Simulation summary

When a two-dimensional crystal of Cd2AsI (at the lattice parameters of Cd2AsBr) is calculated with LDA (remark: doubtful), the ionisation energy is 4.13 eV.

When a two-dimensional crystal of Bi2Sb2SeS3Te2 is calculated with GGA-PBE (remark: doubtful), the ionisation energy is 5.77 eV.